Simulation summary

UNiRuPt (Pmmm) was studied in DFT-r2SCAN, where its unscreened plasma energy of free electrons equals 3.00 eV, its least unscreened plasma energy over polarisations equals 2.69 eV, its lowest plasmon equals 14.92 eV, its sunlight absorbed by an opaque piece equals 43 %, its daylight through a 10 nm film equals 15 % and its width of hyperbolic range equals 0.00 eV.
Within DFT-r2SCAN, Y₂MnCuC (P4/mmm) is found to have a unscreened plasma energy of free electrons of 2.92 eV, a least unscreened plasma energy over polarisations of 2.82 eV, a lowest plasmon of 13.62 eV, a sunlight absorbed by an opaque piece of 51 %, a daylight through a 10 nm film of 33 % and a width of hyperbolic range of 0.00 eV.
Ca2La2Pd3 (R-3m) was studied in DFT-r2SCAN, where its unscreened plasma energy of free electrons equals 3.43 eV, its least unscreened plasma energy over polarisations equals 2.99 eV, its lowest plasmon equals 10.63 eV, its plasmonic quality −ε1/ε2 at 633 nm equals 0.38, its sunlight absorbed by an opaque piece equals 44 % and its daylight through a 10 nm film equals 39 %.
Hf₂Zn₃ (Cmcm) was studied in DFT-r2SCAN, where its unscreened plasma energy of free electrons equals 3.90 eV, its least unscreened plasma energy over polarisations equals 2.37 eV, its lowest plasmon equals 16.30 eV, its plasmonic quality −ε1/ε2 at 633 nm equals 0.08, its sunlight absorbed by an opaque piece equals 46 % and its daylight through a 10 nm film equals 36 %.
NbNiGe (I4/mmm) was studied in DFT-r2SCAN, where its unscreened plasma energy of free electrons equals 2.56 eV, its least unscreened plasma energy over polarisations equals 2.29 eV, its lowest plasmon equals 19.85 eV, its sunlight absorbed by an opaque piece equals 45 %, its daylight through a 10 nm film equals 18 % and its width of hyperbolic range equals 0.00 eV.
Within r²SCAN+rVV10, La5RuTe4 (I4/m) is found to have a unscreened plasma energy of free electrons of 1.51 eV, a least unscreened plasma energy over polarisations of 0.89 eV, a sunlight absorbed by an opaque piece of 67 %, a daylight through a 10 nm film of 50 % and a mean interband ε2 from 800 to 2500 nm of 8.4.
CoNiRh₄Ga₂ (P4/mmm) was studied in DFT-r2SCAN, where its unscreened plasma energy of free electrons equals 4.14 eV, its lowest plasmon equals 17.12 eV, its sunlight absorbed by an opaque piece equals 42 %, its daylight through a 10 nm film equals 15 %, its width of hyperbolic range equals 0.00 eV and its mean interband ε2 from 800 to 2500 nm equals 27.
RuIrCu (P4/nmm) was studied in DFT-r2SCAN, where its unscreened plasma energy of free electrons equals 6.21 eV, its least unscreened plasma energy over polarisations equals 4.70 eV, its plasmonic quality −ε1/ε2 at 633 nm equals 0.40, its sunlight absorbed by an opaque piece equals 26 %, its daylight through a 10 nm film equals 9 % and its width of hyperbolic range equals 0.00 eV.
Within r²SCAN+rVV10, TaWS₄ (Amm2) is found to have a unscreened plasma energy of free electrons of 2.18 eV, a least unscreened plasma energy over polarisations of 0.47 eV, a lowest plasmon of 1.01 eV, an interband onset of 0.32 eV, a width of clear window above plasmon of 1.22 eV and a sunlight absorbed by an opaque piece of 70 %.
CaRh6Sb4 (P-6m2) was studied in DFT-r2SCAN, where its unscreened plasma energy of free electrons equals 2.99 eV, its least unscreened plasma energy over polarisations equals 2.91 eV, its lowest plasmon equals 18.72 eV, its sunlight absorbed by an opaque piece equals 48 %, its daylight through a 10 nm film equals 22 % and its width of hyperbolic range equals 0.00 eV.
Within DFT-r2SCAN, BaPt₂ZnAl (I4̄m2) is found to have a unscreened plasma energy of free electrons of 5.09 eV, a least unscreened plasma energy over polarisations of 4.63 eV, a lowest plasmon of 12.05 eV, a plasmonic quality −ε1/ε2 at 633 nm of 0.69, a sunlight absorbed by an opaque piece of 37 % and a daylight through a 10 nm film of 36 %.
Sc₄GeBiSe₂ (P2/m) was studied in DFT-r2SCAN, where its unscreened plasma energy of free electrons equals 3.41 eV, its least unscreened plasma energy over polarisations equals 3.14 eV, its lowest plasmon equals 16.99 eV, its sunlight absorbed by an opaque piece equals 58 %, its daylight through a 10 nm film equals 33 % and its width of hyperbolic range equals 0.00 eV.